Simulation summary

- 4-layer stack of H-MoTe2 in AbA BcB AbA BaB stacking, bottom-up stacking notation, uppercase anions: optB86b-vdW (remark: not checked against measurements; sensitive to the choice of valence shells) interlayer binding energy (per interface) 25.30 meV/Å²
- GaS(1L)/Ga2Te3(1L) stack (polar Ga2Te3, α-In2Se3 prototype), (2×2)/(√3×√3)R30° supercell, polar layer strained to match, polarization pointing toward GaS on its tetrahedral side: rev-vdW-DF2 (remark: not checked against measurements; sensitive to the choice of valence shells) interlayer binding energy 12.64 meV/Å², interlayer spacing between the facing atomic planes 3.590 Å
- bilayer of GaSe-type In2SSe (Se-In-In-S from the bottom) on GaSe-type In2SSe (S-In-In-Se from the bottom) sliding from AbbA BaaB to AbbA CbbC stacking, bottom-up stacking notation, uppercase anions: optB86b-vdW (remark: not checked against measurements; sensitive to the choice of valence shells) interlayer binding energy (in AbbA CbbC stacking) 19.05 meV/Å², sliding barrier (out of AbbA CbbC stacking) 18.70 meV per unit cell, sliding barrier per area (out of AbbA CbbC stacking) 1.388 meV/Å², sliding barrier (out of AbbA BaaB stacking) 15.83 meV per unit cell, peak interlayer shear stress (out of AbbA CbbC stacking) 312 MPa
- single PtS2 sheet placed on a single polar sheet of CuInP2S6, √3×√3 PtS2 on the Cu side of the 1×1 polar layer, rotated 30°, polar layer strained to match and polarized toward the interface: rev-vdW-DF2 (remark: not checked against measurements; this method probably binds layers somewhat too strongly) interlayer binding energy 20.43 meV/Å²
- van der Waals stack of 5 MoSe2 sheets in the order AbA, BcB, AbA, CaC, AbA, bottom-up stacking notation, uppercase anions: r²SCAN+rVV10 (remark: not checked against measurements) interlayer binding energy (per interface) 21.73 meV/Å²
- bilayer of H-WSeTe (Te-W-Se from the bottom) on H-WSeTe (Se-W-Te from the bottom) sliding from AbA BcB to AbA CaC stacking, bottom-up stacking notation, uppercase anions: optB86b-vdW (remark: not checked against measurements; sensitive to the choice of valence shells) interlayer binding energy 24.35 meV/Å², sliding barrier 16.82 meV per unit cell, sliding barrier per area 1.670 meV/Å², peak interlayer shear stress 430 MPa
- 6-layer WSe2 stacked as AbA BcB CaC AbA BcB AbA (anion sites upper case, cation sites lower case), bottom-up stacking notation, uppercase anions: optB86b-vdW (remark: not checked against measurements; sensitive to the choice of valence shells) interlayer binding energy (per interface) 24.85 meV/Å²
- an antiparallel bilayer of GaSe-type AlSe on ZrS2 sliding from AbC AccA to AbC BaaB stacking, sites lettered from the bottom, anions in capitals, strained to a common lattice: rev-vdW-DF2 (remark: not checked against measurements; sensitive to the choice of valence shells) interlayer binding energy (in AbC AccA stacking) 17.89 meV/Å², sliding barrier (out of AbC AccA stacking) 20.83 meV per unit cell, sliding barrier per area (out of AbC AccA stacking) 1.751 meV/Å², sliding barrier (out of AbC BaaB stacking) 5.85 meV per unit cell, peak interlayer shear stress (out of AbC AccA stacking) 345 MPa
- a parallel bilayer of GeI2 sliding from AbC AbC to AbC BcA stacking, sites lettered from the bottom, anions in capitals: r²SCAN+rVV10 (remark: not checked against measurements) interlayer binding energy (in AbC AbC stacking) 12.51 meV/Å², sliding barrier (out of AbC AbC stacking) 16.88 meV per unit cell, sliding barrier per area (out of AbC AbC stacking) 1.094 meV/Å², sliding barrier (out of AbC BcA stacking) 13.13 meV per unit cell, peak interlayer shear stress (out of AbC AbC stacking) 217 MPa
- a 5-layer stack of BN in Ab Bc Ca Ac Ba stacking, sites lettered from the bottom, anions in capitals: rev-vdW-DF2 (remark: not checked against measurements; this method probably binds layers somewhat too strongly) interlayer binding energy (per interface) 21.24 meV/Å²
- single ZrSe2 sheet placed on a single polar sheet of CuBiP2Se6, ZrSe2(√3×√3)/polar layer(1×1), interlayer twist 30°, polar layer strained to commensurability, its Cu-free face at the interface, its dipole away from the interface: r²SCAN+rVV10 (remark: not checked against measurements) interlayer binding energy 16.72 meV/Å², interlayer spacing between the facing atomic planes 3.170 Å, electrostatic potential step (vacuum above minus below) -0.391 V, electron transfer from the polar layer to ZrSe2 2.61 ×10¹² cm⁻²
- a parallel bilayer of Sb2Te3 sliding from AbCaB CaBcA to AbCaB AbCaB stacking, sites lettered from the bottom, anions in capitals: r²SCAN+rVV10 (remark: not checked against measurements) interlayer binding energy (in AbCaB CaBcA stacking) 20.41 meV/Å², sliding barrier (out of AbCaB CaBcA stacking) 39.79 meV per unit cell, sliding barrier per area (out of AbCaB CaBcA stacking) 2.528 meV/Å², sliding barrier (out of AbCaB AbCaB stacking) 15.55 meV per unit cell, peak interlayer shear stress (out of AbCaB CaBcA stacking) 480 MPa
- interlayer sliding transition AbC AbC → AbC BcA in parallel bilayer CdI2, bottom-up stacking notation, uppercase anions: rev-vdW-DF2 (remark: not checked against measurements; sensitive to the choice of valence shells) interlayer binding energy (in AbC AbC stacking) 12.88 meV/Å², sliding barrier (out of AbC AbC stacking) 19.08 meV per unit cell, sliding barrier per area (out of AbC AbC stacking) 1.223 meV/Å², sliding barrier (out of AbC BcA stacking) 14.57 meV per unit cell, peak interlayer shear stress (out of AbC AbC stacking) 236 MPa
- a bilayer of MoSSe (Se-Mo-S from the bottom) on MoSSe (S-Mo-Se from the bottom) sliding from AbA BcB to AbA CaC stacking, at -4% biaxial strain, sites lettered from the bottom, anions in capitals: DFT (LDA) (remark: not checked against measurements; the LDA lacks long-range dispersion) interlayer binding energy 11.71 meV/Å²
- PtSSe on SnS2 with the Se plane at the interface (Se-Pt-S upward), sliding from AbC AbC to AbC BcA stacking, stacking notation starts at the bottom, capitals mark anions, common in-plane lattice imposed on the layers: rev-vdW-DF2 (remark: not checked against measurements; sensitive to the choice of valence shells) interlayer binding energy (in AbC BcA stacking) 18.73 meV/Å², sliding barrier (out of AbC BcA stacking) 22.81 meV per unit cell, sliding barrier per area (out of AbC BcA stacking) 1.976 meV/Å², sliding barrier (out of AbC AbC stacking) 19.15 meV per unit cell, peak interlayer shear stress (out of AbC BcA stacking) 449 MPa
- a parallel bilayer of CdCl2 on ZrSe2 sliding from AbC AbC to AbC BcA stacking, sites lettered from the bottom, anions in capitals, strained to a common lattice: rev-vdW-DF2 (remark: not checked against measurements; sensitive to the choice of valence shells) interlayer binding energy (in AbC AbC stacking) 14.87 meV/Å², sliding barrier (out of AbC AbC stacking) 19.22 meV per unit cell, sliding barrier per area (out of AbC AbC stacking) 1.545 meV/Å², sliding barrier (out of AbC BcA stacking) 7.35 meV per unit cell, peak interlayer shear stress (out of AbC AbC stacking) 317 MPa
- a bilayer of BiTeI (I-Bi-Te from the bottom) on BiTeI (Te-Bi-I from the bottom) sliding from AbC AcB to AbC BaC stacking, sites lettered from the bottom, anions in capitals: rev-vdW-DF2 (remark: not checked against measurements; sensitive to the choice of valence shells) interlayer binding energy 13.63 meV/Å², sliding barrier 17.82 meV per unit cell, sliding barrier per area 1.086 meV/Å², peak interlayer shear stress 220 MPa
- a 3-layer stack of InSe in AbbA CaaC AccA stacking, sites lettered from the bottom, anions in capitals: optB86b-vdW (remark: not checked against measurements; sensitive to the choice of valence shells) interlayer binding energy (per interface) 18.67 meV/Å²
- a parallel bilayer of CdI2-type PbBr2 sliding from AbC AbC to AbC BcA stacking, sites lettered from the bottom, anions in capitals: optB86b-vdW (remark: not checked against measurements; sensitive to the choice of valence shells) interlayer binding energy (in AbC AbC stacking) 13.95 meV/Å², sliding barrier (out of AbC AbC stacking) 21.34 meV per unit cell, sliding barrier per area (out of AbC AbC stacking) 1.301 meV/Å², sliding barrier (out of AbC BcA stacking) 19.82 meV per unit cell, peak interlayer shear stress (out of AbC AbC stacking) 266 MPa
- single SnS2 sheet placed on a single polar sheet of CuBiP2S6, √3×√3 SnS2 on the Cu side of the 1×1 polar layer, rotated 30°, polar layer strained to match and polarized toward the interface: rev-vdW-DF2 (remark: not checked against measurements; this method probably binds layers somewhat too strongly) interlayer binding energy 17.35 meV/Å²
- bilayer of WSiGeN4 (N-Ge-N-W-N-Si-N from the bottom) on WSi2N4 sliding from AbBcBbA BcCaCcB to AbBcBbA CaAbAaC stacking, stacking notation starts at the bottom, capitals mark anions, common in-plane lattice imposed on the layers: optB86b-vdW (remark: not checked against measurements; this method probably binds layers somewhat too strongly) interlayer binding energy (in AbBcBbA BcCaCcB stacking) 27.02 meV/Å², sliding barrier (out of AbBcBbA BcCaCcB stacking) 14.91 meV per unit cell, sliding barrier per area (out of AbBcBbA BcCaCcB stacking) 2.003 meV/Å², sliding barrier (out of AbBcBbA CaAbAaC stacking) 10.02 meV per unit cell
- bilayer of HfSSe (S-Hf-Se from the bottom) on HfSSe (Se-Hf-S from the bottom) sliding from AcB CbA to AcB AcB stacking, bottom-up stacking notation, uppercase anions: DFT (LDA) (remark: not checked against measurements; the LDA lacks long-range dispersion) interlayer binding energy (in AcB AcB stacking) 11.88 meV/Å²
- monolayer BN on a polar monolayer of α-In2Se3-type In2Te3, √3×√3 on 1×1 cells, rotated by 30°, the polar layer strained to fit, the polar layer's dipole towards BN, which lies on its fourfold side: rev-vdW-DF2 (remark: not checked against measurements; sensitive to the choice of valence shells) interlayer binding energy 13.82 meV/Å², interlayer spacing between the facing atomic planes 3.580 Å
- bilayer of GaSe-type Ga2SSe (S-Ga-Ga-Se from the bottom) on GaS sliding from AbbA BaaB to AbbA CbbC stacking, stacking notation starts at the bottom, capitals mark anions, common in-plane lattice imposed on the layers: rev-vdW-DF2 (remark: not checked against measurements; sensitive to the choice of valence shells) interlayer binding energy (in AbbA CbbC stacking) 15.68 meV/Å², sliding barrier (out of AbbA CbbC stacking) 15.04 meV per unit cell, sliding barrier per area (out of AbbA CbbC stacking) 1.308 meV/Å², sliding barrier (out of AbbA BaaB stacking) 12.85 meV per unit cell, peak interlayer shear stress (out of AbbA CbbC stacking) 318 MPa